formula  space group  theory  r²SCAN bandgap including SOC [eV]  lab value
Be2MgSrH8  No. 147  r²SCAN with spin–orbit coupling  4.71  -
Tl4CsBr5  No. 71  r²SCAN with spin–orbit coupling  2.59  -
YAg2LiBr6  No. 148  r²SCAN with spin–orbit coupling  3.42  -
CdNa6I8  No. 225  r²SCAN with spin–orbit coupling  2.72  -
CsSH  No. 87  r²SCAN with spin–orbit coupling  3.85  -
RbInThBr6  P-31c  r²SCAN with spin–orbit coupling  3.31  -
C21H12OS2  P2/c  r²SCAN with spin–orbit coupling  0.87  -
AgTlF2  No. 38  r²SCAN with spin–orbit coupling  1.42  -
CsBiSiS4  P21/c  r²SCAN with spin–orbit coupling  2.21  -
In2Ag2GeSe6  No. 9  r²SCAN with spin–orbit coupling  0.80  optical gap 1.59 eV (single crystal, 200 K)
C14H6Cl2F4N6  No. 14  r²SCAN with spin–orbit coupling  2.04  -
BaCaP4O12  P21/c  r²SCAN with spin–orbit coupling  6.41  -
TiBaOF4  No. 57  r²SCAN with spin–orbit coupling  3.93  -
C20H14O4  No. 2  r²SCAN with spin–orbit coupling  2.45  -
CaRaBr4  No. 13  r²SCAN with spin–orbit coupling  4.89  -
TlLuC2O6  No. 15  r²SCAN with spin–orbit coupling  4.45  -
stillwellite-type PbBPO5  -  r²SCAN with spin–orbit coupling  4.42  -
chalcopyrite Ga2AsP  I-42d  r²SCAN with spin–orbit coupling  1.58  GaP0.5As0.5 (alloy, F-43m): band gap 2.05 eV
LiSiH6I  No. 1  r²SCAN with spin–orbit coupling  5.02  -
KHg2(SO3)Cl3  Cmc21  r²SCAN with spin–orbit coupling  3.10  -
Ag8SiSe6  No. 31  r²SCAN with spin–orbit coupling  0.46  Ag8SiSe6 (β''): optical gap 0.97 eV (295 K, absorption edge)
K4Ru2OF10  I4/mmm  r²SCAN with spin–orbit coupling  0.77  -
MgHfNi2Bi2  I-42d  r²SCAN with spin–orbit coupling  0.21  -
GaAg9S6  No. 1  r²SCAN with spin–orbit coupling  0.36  -
SrAl4Se7  Pmn21  r²SCAN with spin–orbit coupling  3.04  -
Ra3AsBr3  No. 221  r²SCAN with spin–orbit coupling  1.27  -
C28H26Si2  No. 2  r²SCAN with spin–orbit coupling  1.02  -
PbTl3Cl5  No. 76  r²SCAN with spin–orbit coupling  2.96  -
C16H19BrN2O  No. 2  r²SCAN with spin–orbit coupling  3.48  -
ZrCuKTeSe2  No. 63  r²SCAN with spin–orbit coupling  0.00  -
CdO  No. 223  r²SCAN with spin–orbit coupling  0.57  CdO (Fm-3m): optical gap 2.1 eV (mostly optical gaps, may exceed electronic gap)
C5H3ClCuNS  No. 14  r²SCAN with spin–orbit coupling  1.40  -